Calculated properties

With ωB97M-V/C-PCM//B3LYP-D4, we obtain for the reaction of the F⁻ anion with Si(OSiH3)(OH)2–OSiH3 (model compound for SiO2) that cleaves the Si–O linkage in water (microsolvated by 3 extra waters, 1 mol/L etchant, associative route) (remark: this method missed its lab check) a Gibbs energy barrier at 25 °C (largest rise from the reactants or any minimum reached first) of 56.3 kJ/mol and a log10 of the Eyring rate per bond in s⁻¹ (25 °C, 1 mol/L of etchant) of 2.9.

With ωB97M-V/C-PCM//B3LYP-D4, we obtain for the aqueous cleavage of the Si-O bond of Si(CH2SiH3)(OH)2-OSiH3 (a cluster model of a low-k film or a silane's monolayer) by acid hydrolysis with H3O⁺ (plus 3 explicit H2O, etchant conc. 1 M, proceeding directly with no adduct on a path other than the lowest found) (remark: this method missed its lab check; probably too high, as the hydronium must stay beside the bond) a Gibbs energy barrier at 25 °C (largest rise from the reactants or any minimum reached first) of 101.7 kJ/mol.